{"compound": "Ti2S3Se", "system": "sheet, -2% uniaxial strain along a shortest lattice vector", "method": "PBE", "strain energy [meV/atom]": 3.407, "uniaxial stress (tension positive) [N/m]": -1.533}
{"compound": "GaAlSb2", "space_group": "Cm", "system": "+1.2% uniaxial strain parallel to [100]", "method": "PET-OMAD-S (machine-learned potential)", "strain energy [meV/atom]": 1.015, "uniaxial stress (+ tensile, − compressive) [GPa]": 0.961}